Calculations on rhombohedral SrGaB₂O₆ [R3̄] (biaxial ε_∥ = -1%, (0001) plane) with DFT (r2SCAN) yield a unit-cell edge length a of 4.808 Å, a cell length c of 16.87 Å, a mass density of 4.056 g/cm3, an average nearest-neighbor distance of 1.541 Å, a minimum distance from Ga to its nearest neighbors of 1.969 Å and a maximum distance from Ga to its first-shell neighbors of 1.969 Å.